Relaxed structures from a DFT study of a recoiling Ga atom in GaP (F-43m); bonded to 4 P, 144-atom cell at 0 K, 28° from pointing at a bonded neighbour, on a line that passes 0.5 Å from the Ga atom 3.8 Å ahead

They can include metastable forms, forms that only their symmetry keeps from distorting, and reference structures, such as a clean host or a free molecule. Many lattices were held, and may come from another functional. Learned potentials proposed many of the starting structures, and made any amorphous part.

A supercell after a recoil (72 Ga and 72 P atoms), relaxed in r2SCAN:
144
Lattice="10.9336 -8.2002 -8.2002 10.9336 -8.2002 8.2002 -10.9336 -8.2002 8.2002" pbc="T T T"
P 9.722 -9.446 -6.82
Ga 11.327 -10.604 -5.592
Ga 8.383 -8.062 -5.437
P 6.991 -9.441 -4.099
P 12.558 -9.487 -3.951
Ga 13.74 -11.245 -2.772
Ga 5.598 -13.566 -2.736
Ga 16.552 -13.587 -2.726
Ga 5.605 -8.071 -2.699
Ga 8.176 -10.652 -2.524
P 12.191 -12.357 -1.464
P 9.661 -14.961 -1.4
P 15.156 -14.928 -1.358
P 4.235 -9.457 -1.392
P 6.985 -6.71 -1.352
P 4.239 -4.018 -1.352
P 4.234 -14.906 -1.349
P 6.972 -12.219 -1.339
P 9.749 -9.431 -1.34
Ga 0.204 -16.293 0.006
Ga 5.587 -16.273 0.026
Ga 11.055 -16.291 -0.002
Ga 16.532 -16.29 0.019
Ga 8.377 -13.584 0.015
Ga 13.717 -13.59 -0.042
Ga 2.863 -13.544 0.01
Ga 0.117 -10.837 0.009
Ga 5.601 -10.771 -0.012
Ga 11.101 -10.848 -0.009
Ga 2.853 -8.126 -0.029
Ga 8.343 -8.056 0.033
Ga 0.1 -5.366 0.005
Ga 5.612 -5.357 0.031
Ga 2.906 -2.626 0.007
P 4.226 -12.114 1.314
P 4.248 -6.806 1.309
P 4.24 -17.655 1.4
P 15.185 -17.667 1.394
P 9.673 -17.633 1.379
P 12.421 -14.951 1.384
P 1.526 -14.926 1.405
P 6.976 -14.905 1.369
P 17.914 -14.949 1.398
P 15.101 -12.285 1.424
P -1.224 -12.209 1.391
P 9.724 -12.188 1.376
P 1.495 -9.475 1.358
P 6.99 -9.453 1.372
P 12.467 -9.45 1.35
P -1.237 -6.7 1.427
P 1.509 -4.025 1.352
Ga 5.63 -13.433 2.635
Ga 2.857 -5.49 2.646
Ga -2.608 -10.831 2.74
Ga 2.869 -10.801 2.743
Ga 8.364 -10.814 2.742
Ga 13.814 -10.816 2.747
Ga 0.129 -8.12 2.719
Ga 5.608 -8.105 2.747
Ga 5.578 -19.017 2.807
Ga 11.033 -19.002 2.757
Ga 16.563 -19.038 2.751
Ga 2.927 -16.264 2.788
Ga 8.298 -16.299 2.775
Ga 13.794 -16.315 2.753
Ga 11.076 -13.564 2.75
Ga 16.512 -13.607 2.767
Ga 0.166 -13.539 2.763
Ga -2.321 -5.295 3.044
P 4.261 -14.72 3.979
P 4.229 -4.184 3.962
P 9.667 -20.363 4.134
P 15.177 -20.357 4.138
P 12.411 -17.652 4.125
P 15.157 -14.956 4.132
P -1.193 -14.912 4.132
P 9.693 -14.91 4.11
P -3.985 -12.204 4.098
P 1.514 -12.156 4.128
P 12.445 -12.188 4.112
P 6.98 -12.149 4.1
P -1.257 -9.457 4.106
P 9.733 -9.452 4.103
P 4.224 -9.44 4.122
P 6.985 -6.759 4.12
P -3.926 -6.707 4.132
P 1.438 -6.724 4.08
P 6.902 -17.595 4.186
Ga -0.206 -5.364 5.195
Ga 5.656 -15.942 5.42
Ga 11.053 -21.753 5.466
Ga 8.271 -19.01 5.528
Ga 13.783 -19.021 5.479
Ga 11.04 -16.283 5.486
Ga 0.202 -16.248 5.511
Ga 13.792 -13.568 5.485
Ga -2.594 -13.54 5.474
Ga 2.89 -13.513 5.5
Ga 8.382 -13.489 5.47
Ga -5.348 -10.842 5.477
Ga 0.118 -10.8 5.473
Ga 5.603 -10.809 5.492
Ga 11.103 -10.805 5.477
Ga -2.655 -8.141 5.504
Ga 2.831 -8.064 5.476
Ga 8.357 -8.12 5.485
P 4.697 -18.611 6.398
P 3.735 -16.739 6.38
P 9.756 -23.18 6.842
P 12.42 -20.396 6.841
P 12.416 -14.926 6.847
P -1.292 -12.119 6.841
P 9.73 -12.143 6.846
P 1.499 -9.454 6.846
P 12.485 -9.461 6.842
P 7.055 -20.52 6.892
P 9.685 -17.647 6.867
P 1.422 -14.771 6.894
P 7.061 -14.806 6.894
P 4.284 -12.18 6.901
P -4.025 -9.473 6.864
P 6.979 -9.463 6.87
Ga 8.412 -21.846 8.226
Ga 8.327 -16.276 8.238
Ga 0.059 -13.445 8.221
Ga -2.646 -10.799 8.237
Ga 2.871 -10.815 8.222
Ga 8.342 -10.837 8.245
Ga 5.665 -19.239 8.345
Ga 2.809 -16.067 8.332
Ga 5.69 -13.511 8.312
P 6.947 -17.669 9.575
P -1.224 -14.894 9.589
P -3.981 -12.179 9.615
P 1.485 -12.15 9.601
P 4.273 -14.835 9.672
P 7.124 -12.204 9.742
Ga 0.156 -16.288 10.925
Ga 5.629 -16.272 10.958
Ga -2.608 -13.553 10.97
Ga 2.864 -13.496 10.983
P 4.249 -17.646 12.312
P 1.505 -14.91 12.305
Ga 2.884 -16.27 13.67
